Computed values

1. Ag2CdHgAs2S6 [P1]: HSE06 hybrid DFT (remark: doubtful: it includes the strain energy of another functional's geometry) energy of mixing from AgHgAsS3 and AgCdAsS3 in the Cc structure -0.234 meV/atom